Simulation summary

At the r2SCAN with spin–orbit coupling level, Sn3S4 (C2/m) (remark: The undoped crystal's own electrons and holes change the coefficient by 10 μV/K or more up to 10¹⁸ per cm³ at 600 K and up to 10¹⁹ at 900 K, and the second set's often at heavier doping and lower temperature too. Those values, of which some even have their sign reversed, hang on the gap, and on giving electrons and holes the same relaxation time. r2SCAN usually makes a gap too narrow. HSE06 gives these bands a gap of 0.73 eV) shows an intrinsic thermopower along the third most conductive direction at 300 K of -60 uV/K, an intrinsic thermopower along the third most conductive direction at 600 K of -175 uV/K and an intrinsic thermopower along the third most conductive direction at 900 K of -217 uV/K. According to r2SCAN meta-GGA, Sm3CuSnS7 (P6_3) has an optical permittivity ε_opt of 7.08, an ionic dielectric constant ε_ion of 7.90, a n of 2.66, an optical birefringence of 0.041, a reflectance in the transparent region below the gap of 0.206 and an α_e of 42.6 Å³ per formula unit. According to r2SCAN+rVV10, MgCdSe2 (Pmn21) has a spontaneous polarization of 64.3 μC cm⁻², a ferroelectric switching barrier (upper bound) of 94.6 meV atom⁻¹, a polar double-well depth (upper bound) of 94.6 meV atom⁻¹, an upper limit on the intrinsic ferroelectric switching field E_sw of 18.9 MV/cm and a total-energy difference E(nonpolar reference) − E(polar) of 94.6 meV atom⁻¹. At the r2SCAN+rVV10 level, MoSe2 (P-6m2) shows a volume of 21.3 Å3/atom.